Computed values

formula & symmetry & theory & remark & result & measured \\
\hline
rhombohedral CsCr(NH$_{3}$)$_{6}$(ClO$_{4}$)$_{2}$Cl$_{2}$ & #148 & HSE06 & - & calculated smallest valence-to-conduction band separation at the same k-point 6.13 eV & - \\
tetragonal LiBeAs & #129 & HSE06 & - & calculated smallest valence-to-conduction band separation at the same k-point 1.92 eV; calculated E$_{g}$ (with SOC) 1.49 eV & - \\
orthorhombic Ag$_{2}$HgGeSe$_{2}$S$_{2}$ & #42 & r2SCAN+rVV10 & - & calculated smallest valence-to-conduction band separation at the same k-point 0.20 eV; calculated E$_{g}$ (with SOC) 0.19 eV & - \\
cubic LaY$_{3}$O$_{6}$ & #206 & HSE06 & - & calculated smallest valence-to-conduction band separation at the same k-point 5.53 eV; calculated E$_{g}$ (with SOC) 5.44 eV & - \\
BaScO(AsO4) & C2/c & HSE06 & - & calculated smallest valence-to-conduction band separation at the same k-point 4.82 eV; calculated E$_{g}$ (with SOC) 4.79 eV & - \\
trigonal CsGaSbH & #156 & HSE06 & - & calculated smallest valence-to-conduction band separation at the same k-point 1.35 eV; calculated E$_{g}$ (with SOC) 1.14 eV; calculated E$_{g}$^dir (with SOC) 1.14 eV & - \\
rhombohedral KLaO$_{2}$ & #166 & GW (G0W0@r2SCAN) & - & calculated smallest valence-to-conduction band separation at the same k-point 5.87 eV; quasi-particle pole strength at the valence band top 0.76; quasiparticle residue at the bottom of the conduction band 0.84; calculated E$_{g}$ (with SOC) 5.79 eV; calculated E$_{g}$^dir (with SOC) 5.79 eV & - \\
monoclinic Ca$_{2}$LaPaN$_{4}$ & #10 & HSE06 & - & calculated smallest valence-to-conduction band separation at the same k-point 2.18 eV; calculated E$_{g}$ (with SOC) 1.95 eV; calculated E$_{g}$^dir (with SOC) 1.95 eV & - \\
monoclinic CdAsBr & #11 & HSE06 & - & calculated smallest valence-to-conduction band separation at the same k-point 0.93 eV; calculated E$_{g}$ (with SOC) 0.87 eV & - \\
monoclinic NaTl$_{2}$PuF$_{6}$ & #12 & HSE06 & - & calculated smallest valence-to-conduction band separation at the same k-point 2.38 eV & - \\
trigonal RbPbTmBr$_{6}$ & #149 & HSE06 & 4f levels left out & calculated smallest valence-to-conduction band separation at the same k-point 4.96 eV & - \\
rhombohedral AgBiS$_{2}$ & #166 & HSE06 & - & calculated smallest valence-to-conduction band separation at the same k-point 2.68 eV; calculated E$_{g}$ (with SOC) 1.31 eV; calculated E$_{g}$^dir (with SOC) 2.25 eV & AgBiS2 (phase not stated): band gap = 0.9 eV (reflectivity) \\
trigonal Cr$_{3}$SeI$_{6}$Br & #156 & r2SCAN+U+rVV10 & - & calculated smallest valence-to-conduction band separation at the same k-point 0.97 eV; calculated E$_{g}$ (with SOC) 0.54 eV & - \\
Na2PmPuTe4 & P2/m & HSE06 & 4f levels left out & calculated smallest valence-to-conduction band separation at the same k-point 1.74 eV & - \\
orthorhombic KAuNpS$_{3}$ & #63 & HSE06 & - & calculated smallest valence-to-conduction band separation at the same k-point 2.03 eV & - \\
CH5MnO4P & Pnma & HSE06 & - & calculated smallest valence-to-conduction band separation at the same k-point 5.20 eV & - \\